Calculations on a ferroelectric Pca2_1 Hf₀.₅Zr₀.₅O₂(001) film sandwiched between Mo(110) electrodes under short-circuit conditions (8 cation planes, ordered cation sublattice, film's in-plane lattice imposed on bcc Mo, abrupt monodomain model, top interface with La on all outermost cation sites and a deficit of 1/2 O per such site, P (from cubic fluorite) pointing away from the bottom interface) with PBEsol on r2SCAN+rVV10 geometries (remark: not checked against measurements) yield an out-of-plane electric field in the film (negative if it opposes the polarization) of -0.3 MV/cm.
Calculations on a ferroelectric Pca2_1 Hf₀.₅Zr₀.₅O₂(111) film sandwiched between Ru(0001) electrodes under short-circuit conditions (6 cation planes thick, ordered alloy, hcp Ru strained to fit the film, abrupt single-domain model, polarization counted from cubic fluorite, with 1/2 O removed and 1/2 F added for each outermost cation at its top interface, polarized toward the top interface) with TASK on r2SCAN+rVV10 geometries (remark: not checked against measurements) yield an out-of-plane electric field in the film (negative if it opposes the polarization) of 0.8 MV/cm.